DFT results

WC predicts that Mo (molybdenum) has an electronic DOS in a window of about ±0.4 eV centered on the Fermi energy of 0.649 states/eV per atom.

PET-MAD-S 1.6 (machine-learned potential) gives K$_2$Sb$_2$STe$_2$Se [P1, no. 1] a formation energy of -0.7 eV per atom.

PBEsol predicts that CaPdBr$_5$ [C2/c, no. 15] has an atomic volume of 29 Å^3/atom.

r²SCAN gives TiWCoCu [Pmmm, no. 47] (ε_[001] = +2%, uniaxial) an atomic volume of 13 Å^3/atom.

PET-OMat-S (machine-learned potential) predicts that CaHfPt2Sn [I-4m2] has a C44 of 20.53 GPa, a Poisson's ratio ν$_H$ in the Hill approximation of 0.397, a polycrystalline longitudinal sound velocity of 3.513 km s⁻¹, a transverse elastic wave velocity in the polycrystal of 1.451 km s⁻¹ and a θ$_D$ from elastic constants of 173.5 K.

PBEsol gives Mg2SnSiN4 [I-4] a total (electronic + ionic) dielectric constant of 10.

r²SCAN gives AgCuAl$_2$ [I4/mmm, no. 139] a basal-plane ρλ of 8.238 10⁻¹⁶ Ω m² and a ρλ along the c-axis of 9.050 10⁻¹⁶ Ω m².

r2SCAN+D4 gives In$_4$P$_3$Sb [Amm2, no. 38] an atomic volume of 28 Å^3/atom.

PET-OMat-S (machine-learned potential) gives NaPbSeCl [R3m, no. 160] (remark: without LO-TO splitting) a highest optical phonon frequency at Γ of 172 1/cm.

PBE0 gives Ca$_3$AlGa$_2$Si$_2$TaO$_{14}$ [C2, no. 5] a B$_0$ of 109 GPa.

HSE06 gives AuAgBaF₆ [No. 5] (+2.25% [001]/[010] shear strain) a calculated minimum direct band gap of 2.731 eV, an elastic strain energy of -0.044 meV atom⁻¹ and a tangential stress of -0.017 GPa.

SevenNet-l3i5+D3(BJ) (machine-learned potential) predicts that AuAsS$_2$ [Pm, no. 6] (remark: doubtful: it relaxed to a cell whose proportions differ from the given one's by over 8%) has a lowest Γ-point phonon frequency excluding acoustic modes (imaginary reported as negative) of 57.27 1/cm.

MACE-MPA-0 (machine-learned potential) predicts that BaAu2SnO2Se2 [C2] (remark: doubtful: it relaxed to a cell whose proportions differ from the given one's by over 8%) has a formation energy of -1.0 eV per atom.

HSE12 gives AlPbO$_3$ [P$\bar{3}$1m, no. 162] (uniaxially strained by +1% along [11$\bar{2}$0], zero transverse strain) a calculated minimum direct band gap of 1.727 eV.

PBEsol gives InSb (indium(III) antimonide) (ε_[001] = -1.2%, uniaxial) a calculated band gap of 0.0 eV. When unstrained InSb (zincblende, F-43m) is measured, the band gap is 0.18 eV (298 K).

r²SCAN predicts that La$_2$ZrScGe$_2$ [Immm, no. 71] (external pressure of 4 GPa) has a calculated band gap of 0.0 eV.